interstitial C at the metastable form of the coincidence interface of C54 TiSi2(001) with N-terminated TiN(111), one solute per 1.38 nm² of interface, 7:19 surface-cell match, rotation angle 4.2°, TiN under -3.1% and -3.6% in-plane strain, a shortest, c longest
functional: DFT-r2SCAN
remark: not checked against measurements; an idealized interface, with no sites tried inside the TiN; the clean interface may be only metastable; on the faces it's nearly two separate defects; the fracture surfaces are metastable; the host has moments that may be an artifact; the conductor would break within itself first
free-surface segregation energy from an interstitial site in bulk TiSi2 (negative if bound) (solute on the TiSi2 fracture surface): -3.46 eV